First-principles data

Compound  Space group  System  Functional  Remark  Result
wolfram (W)  Im-3m  Cu on W's site at the top of the slip by 1/2[1-11] on (110)  RPBE on r2SCAN geometries  not checked against measurements; the reference site may not be converged  segregation energy (on the site nearest the fault plane, negative if bound) -0.804 eV
gas-phase dissociation OsMe3 → OsMe2 + CH3  -  -  ωB97M-V//ωB97X-D3(BJ)  not checked against measurements  bond dissociation energy at 0 K 2.60 eV
amorphous In-Ga-O with In:Ga = 1:5  -  Ga atom (bonded to 4 O; 3.64 Å from the defect) at an O vacancy holding two H (charge +2; as one H on metal and a hydroxyl; the missing O was bonded to 3 Ga; nearest metals Ga at 2.0 Å, Ga at 2.2 Å, Ga at 2.6 Å, Ga at 3.2 Å and Ga at 3.4 Å)  r2SCAN meta-GGA  such values missed their lab check; a learned potential made the glass  quadrupole coupling C_Q of ⁷¹Ga 12.5 MHz; field-gradient asymmetry η 0.70
gas-phase dissociation Zr(NMe2)(OH)2 → Zr(NMe2)(OH) + OH  -  -  ωB97M-V//ωB97X-D3(BJ)  not checked against measurements; a ground state's spin is unsure; spin-contaminated  bond dissociation energy at 0 K 5.69 eV